Crystal; Space group; System; Functional; Result
Si₀.₂₄₂Sn₀.₇₅₈Se₂; P3̄m1, trigonal; substitutionally disordered alloy; r²SCAN+rVV10; "ΔH_mix 21.4 meV/atom; regular-solution interaction parameter 0.349 eV per shared site; D_calc 5.58 g/cc; volume in excess of the Vegard's law prediction 0.5 %"
Cu₂Hg₀.₂₅Mn₀.₇₅SnS₄; I4̄2m, tetragonal; substitutionally disordered alloy; DFT (r2SCAN); "ΔH_mix 1.2 meV/atom; regular-solution interaction parameter 0.050 eV per shared site; net spin moment ms 0.00 μ_B/atom; D_calc 4.70 g/cc; volume in excess of the Vegard's law prediction -0.1 %"
Gd₀.₂₅Lu₁.₇₅O₃; Ia3̄, cubic; substitutionally disordered alloy; DFT (r2SCAN); "ΔH_mix 4.2 meV/atom; regular-solution interaction parameter 0.096 eV per shared site; net spin moment ms 0.00 μ_B/atom; D_calc 9.26 g/cc; volume in excess of the Vegard's law prediction 0.0 %"
ScNiPdSn; Fm3̄m, cubic; substitutionally disordered alloy; DFT (r2SCAN); "ΔH_mix 20.7 meV/atom; regular-solution interaction parameter 0.166 eV per shared site; D_calc 8.38 g/cc; volume in excess of the Vegard's law prediction 0.6 %"
MgTiCrO4; P1; random alloy; r²SCAN+U; "ΔH_mix 9.2 meV/atom; regular-solution interaction parameter 0.128 eV per shared site; net spin moment ms 0.00 μ_B/atom; D_calc 4.13 g/cc; volume in excess of the Vegard's law prediction -0.1 %"
S₀.₁₃₃Te₀.₈₆₇; P3₁21, trigonal; substitutionally disordered alloy; r²SCAN+rVV10; "ΔH_mix 19.7 meV/atom; regular-solution interaction parameter 0.170 eV per shared site; D_calc 5.79 g/cc; volume in excess of the Vegard's law prediction 0.0 %"
ScNi0.5Pd1.5Sn; Fm-3m; random alloy; DFT (r2SCAN); "ΔH_mix 14.4 meV/atom; regular-solution interaction parameter 0.154 eV per shared site; D_calc 8.67 g/cc; volume in excess of the Vegard's law prediction 0.4 %"
Hg₀.₂₆₇Ge₀.₇₃₃Te; R3m, rhombohedral; substitutionally disordered alloy; r²SCAN+rVV10; "ΔH_mix 9.3 meV/atom; regular-solution interaction parameter 0.095 eV per shared site; D_calc 7.15 g/cc; volume in excess of the Vegard's law prediction -0.2 %"